DFT results

rhombohedral AlGaS3 (space group R3c, rhombohedral) was studied in r2SCAN+D4, where its volume per atom equals 17 Å³/atom.
Within r²SCAN, a neutral vacant C site (site 4 of 5) in rhombohedral ordered Sn0.2Si0.8C (space group R3m, rhombohedral) (relative to the pure elements, supercell of 30 atoms) is found to have a formation enthalpy of 0.4 eV.
The (11-20) surface of trigonal AlGa2P3 (space group P3m1, trigonal) (7.7 Å thick film) was studied in PBE, where its CBM depth below vacuum equals 4.2 eV.
monoclinic Co2Ni3Si10 (space group C2/m, monoclinic) was studied in PBE, where its density of electronic states g(E) within roughly 0.4 eV on either side of the Fermi level equals 0.195 states/eV per atom.
The (100) surface of orthorhombic ordered Sn0.25Si0.75 (space group Pmn2_1, orthorhombic) (H-passivated thin film, t = 10.1 Å) was studied in PBEsol, where its CBM depth below vacuum equals 3.7 eV.
Within PBEsol, the (001) surface of NbAl12 (space group Im-3) (11.4 Å film) is found to have a density of electronic states g(E) within roughly 0.2 eV on either side of the Fermi level of 0.432 states/eV per atom.
YInV2O8 (space group I-4) was studied in PBEsol, where its hole effective mass mh* harmonically averaged over directions equals 2.240 m_0, its Hill-averaged shear modulus GH equals 49.45 GPa, its aggregate Young's modulus Y (VRH) equals 134.2 GPa, its largest normal-mode wavenumber at the simulation cell's Brillouin-zone center equals 817.9 cm-1, its E_mix (ref. YVO4 and InVO4, both I41/a) equals 5.923 meV atom⁻¹ and its polycrystalline Poisson's ratio ν (Hill average) equals 0.357.
Within r²SCAN, a vanadium substitutional on Sn in cubic barium stannate (space group Pm-3m, cubic) (1 of 8 replaced) is found to have a total spin magnetic moment of the cell of 0.926 Bohr magnetons and a largest local magnetic moment (spin contribution) of 0.989 Bohr magnetons.
A Ba substitutional on Cs in tetragonal CsMn2P2 (space group I4/mmm, tetragonal) (1 of 5 replaced) was studied in LDA, where its density of electronic states g(E) within roughly 0.4 eV on either side of the Fermi level equals 0.800 states/eV per atom, its spin polarisation near the Fermi level equals -51.48 %, its total spin magnetic moment of the cell equals 15.62 Bohr magnetons and its largest local magnetic moment (spin contribution) equals 1.655 Bohr magnetons.
A N substitutional on C (site 1 of 2) in monoclinic Al2C3Zr5 (space group C2/m, monoclinic) (1 of 9 replaced) was studied in PET-OMat-S (machine-learned potential), where its substitution energy E_sub equals -1.9 eV.
The (110) surface of PbSnTe2 (space group P4/mmm) (13.0 Å film) was studied in PBE (remark: doubtful), where its surface energy equals 0.0 J m⁻².
Within MACE-MPA-0 (machine-learned potential), a neutral O interstitial in theta-Al2O3 (space group C2/m) (30-atom cell, O-rich) is found to have a formation enthalpy of 2.3 eV.
Within PBEsol, the (001) surface of rutile hafnia (space group P4_2/mnm, tetragonal) (8.0 Å thick film) is found to have a mean nearest-neighbor separation of 1.993 Å, a slab thickness between the outermost nuclei of 6.372 Å and a minimum interatomic distance of 1.938 Å.
Within PBE, the (0001) surface of corundum-type vanadium(III) oxide (7.2 Å thick film) is found to have a vacuum work function of 3.3 eV. In experiments on V2O3 (R-3c), the work function is 4.9 eV (average for clean surface).
HfWN2 (space group P-6m2) was studied in PBEsol, where its lowest zone-center optical phonon frequency (negative if imaginary) equals 130.4 cm-1.
Within LDA, orthorhombic GeO8SiSnZr (space group Imm2, orthorhombic) (remark: doubtful: the cell and its end members may not have kept one structure) is found to have an E_mix (ref. Sn2GeSiO8 and Zr2GeSiO8, both Imm2) of 12.64 meV atom⁻¹.